First-principles data

With LC-ωPBE, we obtain for V_O^0 (next to 2 Mn and 1 Pd) in MnPdO4 [P21/c] (36-site supercell) (remark: doubtful) a calculated largest energy gap near the Fermi level of 6.601 eV and a calculated energy gap between occupied and unoccupied states of 6.601 eV.
With PBE0, we obtain for chalcopyrite CuGaSe2 a calculated largest energy gap near the Fermi level of 2.124 eV and a calculated energy gap between occupied and unoccupied states of 2.124 eV. Experiment gives it a band gap of 1.7 eV (chalcopyrite, 298 K).
Calculations on In substituting for Cd in BaCdOSe [P63mc] (1 in 8) with DD-RSH-CAM (remark: doubtful: the k-mesh, or the interpolation on it, may be too coarse) yield a calculated largest energy gap near the Fermi level of 2.034 eV.
Calculations on ZnMoO4 [P2/c] with mBEEF yield a calculated largest energy gap near the Fermi level of 2.690 eV and a calculated energy gap between occupied and unoccupied states of 2.690 eV. Measurements on ZnMoO4 (P2/c) find a band gap of 3.22 eV (wolframite).